DFT results

When SrCu3Al5 (Cmcm) is calculated with r²SCAN, the mean atoms-in-molecules (AIM) basin volume for Sr is 19.9 Å3, the mean atoms-in-molecules (AIM) basin volume for Cu is 25.9 Å3 and the mean atoms-in-molecules (AIM) basin volume for Al is 12.3 Å3.